formula	symmetry	case	method	calculated bandgap energy [eV]
CdHgSe4Zn2	#8	-	HSE06	1.15
AgBaMg	#129	-	HSE06	0.00
C4MoTi4	#87	(001) slab, thickness t = 6.5 Å	HSE06	0.00
KO3PdSm	#12	(100) slab, thickness t = 6.3 Å	HSE12	2.99
AgCu9	#47	(110) slab, thickness t = 8.3 Å	HSE06	0.00
AlCOY	#166	(11-20) slab, thickness t = 8.6 Å	r²SCAN	1.02
Ti2Pt3Zn	C2/m	(100) surface, 12.3 Å film	HSE12	0.00
CoCuSn4	-	(11-20) film, about 9 Å thick ({110} on the underlying cubic axes)	r²SCAN	0.00
CuGaRhTa	#216	(110) slab, thickness t = 6.5 Å	HSE06	0.00
IrPt	P4/nmm	(100) surface, 5.5 Å film	HISS+SOC	0.00
BGaNP	#156	(11-20) slab, thickness t = 7.9 Å	MS0	1.68
Li6TaNbO8	Pm	-	GGA-PBEsol	5.28